formula, symmetry, case, method, remark, result
GeCl2, -, two-dimensional (2D) nanosheet, PBE+SOC, -, calculated energy band gap 2.61 eV
CoBN2, "P-6m2, no. 187", on the lattice of FeBN2, LDA, doubtful: it relaxed to a cell whose proportions differ from the given one's by over 8%, electronic density of states at the Fermi level N(E_F) 0.391 states/eV per atom; average electron speed at the Fermi level 5.635 10⁵ m/s
Ge5Si7, "Cm, no. 8", -, Tersoff (force field), -, volume 21.1 Å3/atom
Cs2Zn2Sb2SeS5, Cm, -, PBE+D3(BJ), -, calculated energy band gap 0.86 eV
NiCo2RuSi8, "C2/m, no. 12", at 3 GPa, PBEsol, -, volume 13.0 Å3/atom
AlGaNAs, Pc, -, PET-MAD-S 1.6 (machine-learned potential), -, compression modulus 87 GPa
ordered Hf0.5Zr0.5, "Cmmm, no. 65", -, PBE, -, density of states within about 0.2 eV of the Fermi energy 1.635 states/eV per atom; average electron speed at the Fermi level 3.519 10⁵ m/s
CrAgS2, "R3m, no. 160", "+2% uniaxial strain along [0001], other dimensions held", PET-OMat-S (machine-learned potential), -, E_strain 3.255 meV per atom; uniaxial stress σ (positive in tension) 2.779 GPa